Calculations on GeTiO<sub>4</sub> in Cmmm, orthorhombic with PBE yield an effective mass of electrons of 0.52 m₀.
With PBEsol, we obtain for TaSiC<sub>2</sub> in R3m, rhombohedral an electronic density of states near the Fermi level (within about 0.2 eV) of 0.385 states/eV per atom and an average electron speed at the Fermi level of 3.732 10⁵ m/s.
With MACE-MPA-0 (machine-learned potential), we obtain for Sn3N4 in I-43d (remark: without LO-TO splitting) a highest Γ-point phonon frequency of 655 cm⁻¹.
Calculations on Fe<sub>7</sub>PtPd<sub>6</sub> in P4/mmm, tetragonal with PBEsol yield a lattice constant a of 2.672 Å, a length of lattice vector c of 25.93 Å, a crystal density of 10.98 g/cm^3, a mean NN distance of 2.645 Å, a shortest bond length from Pt to its first coordination sphere of 2.653 Å and a maximum first-shell bond length around platinum of 2.672 Å.
Calculations on TaZrCN in P3m1 with PBEsol yield a lattice constant a of 3.060 Å, a length of lattice vector c of 5.769 Å, a crystal density of 10.58 g/cm^3, a mean NN distance of 2.254 Å, a shortest bond length from N to its first coordination sphere of 2.249 Å and a maximum first-shell bond length around nitrogen of 2.326 Å.
Calculations on AgCoSbF<sub>6</sub> in P4<sub>2</sub>nm, tetragonal with r2SCAN yield a computed E<sub>g</sub> sampled on the k-grid (possibly larger than the full-zone gap, set to 0 when less than 0.1 eV) of 1.16 eV.
With LAK, we obtain for MnFePt<sub>6</sub> in P4/mmm, tetragonal an electronic density of states near the Fermi level (within about 0.2 eV) of 0.423 states/eV per atom, a spin polarisation near the Fermi level of 4.31 % and a max. atomic spin moment m<sub>s</sub> of 4.095 Bohr magnetons.
Calculations on NaMn<sub>2</sub>InTe<sub>4</sub> in I-42m, tetragonal with MACE-MPA-0 (machine-learned potential) yield a mean atomic volume of 35.7 Å³ per atom.
With PBE, we obtain for ZrWSe<sub>5</sub> in I4mm, tetragonal (pressure: 6 GPa) a mean atomic volume of 25.5 Å³ per atom.
With PBE, we obtain for LuTaO<sub>4</sub> (lutetium tantalate) in R-3m, rhombohedral a m<sub>h</sub>* (harmonic average over directions) of 0.766 m₀.
With LDA, we obtain for MgCo<sub>2</sub>O<sub>3</sub> in Imm2, orthorhombic (remark: not the ground state; doubtful: it includes the strain energy of another functional's geometry) an E<sub>f</sub> of -1.38 eV atom⁻¹.
Calculations on SbIn in Pm-3m, cubic (keeping the RhIn lattice) with revPBE yield an electronic density of states near the Fermi level (within about 0.2 eV) of 0.407 states/eV per atom and an average electron speed at the Fermi level of 16.01 10⁵ m/s.
With r2SCAN, we obtain for Hf<sub>4</sub>Sn<sub>2</sub>SiGeO<sub>16</sub> in P-4m2, tetragonal a m<sub>h</sub>* (harmonic average over directions) of 1.475 m₀.
Calculations on Y<sub>2</sub>InGaSe<sub>6</sub> in P-6m2, hexagonal (pressure: 2 GPa) with PBEsol yield a lattice constant a of 4.369 Å, a length of lattice vector c of 15.79 Å, a crystal density of 5.320 g/cm^3, a mean NN distance of 2.621 Å, a shortest bond length from Ga to its first coordination sphere of 2.507 Å and a maximum first-shell bond length around gallium of 2.522 Å.
With PBE, we obtain for Hf<sub>2</sub>TiTaN<sub>4</sub> in P2/m, monoclinic (keeping the Hf<sub>2</sub>TiVN<sub>4</sub> lattice) an electronic density of states near the Fermi level (within about 0.2 eV) of 0.371 states/eV per atom.
Calculations on AlBN<sub>2</sub> in P3m1, trigonal with PET-OMAD-S (machine-learned potential) yield a lowest optical-branch frequency at the BZ center (negative for an imaginary mode) of 295.9 cm⁻¹.
Calculations on TaSnSe<sub>4</sub> in P2/m, monoclinic (uniaxial [001] strain of +4.5%, laterally clamped) with PBE+D3(BJ) yield a mean NN distance of 2.635 Å, a shortest bond length from Se to its first coordination sphere of 2.604 Å and a maximum first-shell bond length around selenium of 2.881 Å.
Calculations on Fe<sub>2</sub>CoZn in P4/mmm, tetragonal (keeping the Fe<sub>2</sub>CoAl lattice) with PET-OMat-S (machine-learned potential) yield an arithmetic mean of the Voigt and Reuss shear moduli of 52.31 GPa, a polycrystalline Young's modulus (Hill) of 139.9 GPa, a single-crystal elastic constant C11 of 163.3 GPa, a single-crystal elastic constant C12 of 148.4 GPa, a single-crystal elastic constant C13 of 109.3 GPa and a single-crystal elastic constant C33 of 229.7 GPa.
With PBE, we obtain for Hf<sub>2</sub>CN in C2/m, monoclinic (P-3m1 ordering) an electronic density of states near the Fermi level (within about 0.4 eV) of 0.297 states/eV per atom and an energy per atom referenced to the C2/m atomic arrangement of 2.099 meV/atom.
With LAK, we obtain for PtPdTe<sub>2</sub>Se<sub>2</sub> in Pm, monoclinic (remark: doubtful: it includes the strain energy of another functional's geometry) an E<sub>f</sub> of -0.24 eV atom⁻¹.
Calculations on open-framework silicon (Si24) (pressure: 6 GPa) with GFN1-xTB (tight binding) (remark: doubtful) yield an effective mass of electrons of 0.50 m₀. When Si (phase not stated) at ambient pressure is measured, the electron mass is 0.19 m_e (smallest effective mass).
Calculations on MnSe (manganese selenide) in R-3m, rhombohedral (ε<sub>biax</sub> = +1.5% in the (0001) plane, all other strains zero) with PBEsol yield a mean NN distance of 2.676 Å, a shortest bond length from Se to its first coordination sphere of 2.676 Å and a maximum first-shell bond length around selenium of 2.676 Å.
With PBE, we obtain for GaBiO<sub>3</sub> in R-3c, rhombohedral an E<sub>f</sub> of -1.41 eV atom⁻¹.
Calculations on As (arsenic) in R-3m, rhombohedral with PBEsol yield an electronic density of states near the Fermi level (within about 0.2 eV) of 0.423 states/eV per atom and an average electron speed at the Fermi level of 16.03 10⁵ m/s.
Calculations on Si<sub>2</sub>GeO<sub>6</sub> in C222, orthorhombic ((010) plane strained biaxially by -2%) with mBJ yield a computed bandgap of 7.46 eV.
With PBE+D2, we obtain for Mo2Se3Te in P3m1 (+2.4% biaxial strain in the (0001) plane) an effective mass of electrons of 0.68 m₀.
Calculations on Li2RhIn in F-43m with rev-vdW-DF2 yield a computed bandgap of 0.00 eV.
Calculations on Ti<sub>2</sub>CoCu in P4/mmm, tetragonal (-2% axial strain in the [100] direction) with revPBE yield an electronic density of states near the Fermi level (within about 0.2 eV) of 1.132 states/eV per atom and an average electron speed at the Fermi level of 2.807 10⁵ m/s.
With MACE-MPA-0+D3(BJ) (machine-learned potential), we obtain for HfSSe in P3m1 (-3% uniaxial strain along [0001]) a mean atomic volume of 22.2 Å³ per atom.
Calculations on NdRh₂As₂ in P4/nmm with PBE yield a lattice constant a of 4.288 Å, a length of lattice vector c of 10.07 Å, a crystal density of 8.970 g/cm^3 and a mean NN distance of 2.628 Å.
With PBE, we obtain for PtPdCl<sub>8</sub> in Imm2, orthorhombic a mean atomic volume of 24.1 Å³ per atom.
Calculations on calcite-type indium borate with HSE06@PBE yield a computed minimum direct energy gap of 5.187 eV.